| formula | symmetry | system | functional | remark | W_sep(with Cr) − W_sep(pure) per Cr atom for rigid cleavage [eV] | peak cohesive stress in unrelaxed cleavage, approximated by the stress at r2SCAN's peak-stress opening [GPa] | relative change in peak traction compared with the pure crystal, estimated at the r2SCAN peak opening [%] |
|---|---|---|---|---|---|---|---|
| Rh | Fm-3m | cleavage fracture on a (111) plane decorated with Cr_Rh substitutional defects, chromium sheet concentration 4.0/nm², equivalent to 1 in every 4 primitive planar cells, neutral supercell, split at an interlayer distance of 2.19 Å | RPBE on rescaled r²SCAN geometries | not checked against measurements | 0.26 | 30.0 | 0.7 |